{"compound": "InGa2TeSe2", "space_group": "Cm", "system": "2D form, thickness of 2 layers", "method": "r2SCAN+D3(BJ)", "m_h* (harmonic average over directions) [mₑ]": 0.296}
{"compound": "barium uranium telluride (BaUTe4)", "space_group": "C2/m", "method": "DFT-LDA", "calculated VBM–CBM gap [eV]": 0.00}